{"compound": "Ba4Sb2S", "space_group": "I-42d", "method": "r2SCAN+rVV10", "net moment [μB per atom]": 0.00}
{"compound": "Ni2FeAlV2O8", "space_group": "C2/m", "method": "r2SCAN+U", "net moment [μB per atom]": 0.36}
{"compound": "NaAgO2", "space_group": "P2_1/c", "method": "DFT-r2SCAN", "net moment [μB per atom]": 0.00}
{"compound": "LiMn2O3", "space_group": "P-1", "method": "r2SCAN+U", "net moment [μB per atom]": 0.00}
{"compound": "GaRuO4", "space_group": "Cmmm", "method": "DFT-r2SCAN", "net moment [μB per atom]": 0.00}
{"compound": "HfAsN3", "space_group": "Pmn2_1", "method": "DFT-r2SCAN", "net moment [μB per atom]": 0.00}
{"compound": "PmBr3", "space_group": "R-3", "method": "r2SCAN+rVV10", "remark": "4f moments left out", "net moment [μB per atom]": 0.00}
{"compound": "RuSiO6", "space_group": "P-1", "method": "r2SCAN+rVV10", "remark": "the magnetic order is undecided", "net moment [μB per atom]": 0.06}